Calculated properties

- TaSnSSe3 (P3m1): HSE06+D3(BJ) compression modulus 49 GPa
- Hf3GeO8 (Pmmm, orthorhombic): BEEF-vdW ΔE_f -3.03 eV atom⁻¹
- NbRu5Al4 (P4/mmm, tetragonal): GGA-PBEsol bulk resistivity at room temperature 13.1 μΩ cm
- YCuS2 (P-421m, tetragonal): GGA-PBEsol compression modulus 85 GPa
- In2Pd3Zn (P4/mmm, tetragonal): GGA-PBEsol calculated E_g 0.00 eV
- LaPdZn2 (R3m, rhombohedral): HSE (remark: without LO-TO splitting) top zone-centre optical mode 190 cm-1
- Ba2BiNbO6 (C2/m, monoclinic), uniaxial strain ∥ [001]: +0.8%: GGA-PBEsol low-frequency dielectric constant 153.4
- NbTi3Si4 (Pm, monoclinic): HSE electronic density of states near the Fermi level (within about 0.2 eV) 0.370 states/eV per atom